DFT results

formula & case & theory & remark & E$_{ads}$ (negative for stable adsorption) [eV] \\
\hline
acetic acid adsorbed on bare TiN(111), ending in Ti & intact molecule, surface coverage 1.08 nm^-2 & rev-vdW-DF2 & the same calculation in r2SCAN+rVV10 missed its lab check; the program warned about an electronic state; may include a change of the slab's magnetic state; at best metastable, as a reacted form is lower in r2SCAN+rVV10 & -3.12 \\
SiCl$_4$ on α-quartz SiO$_2$(0001) with a surface F density of 9.7 nm⁻² & intact molecule, surface coverage 0.70 nm^-2 & r2SCAN+rVV10 & not checked against measurements & -0.30 \\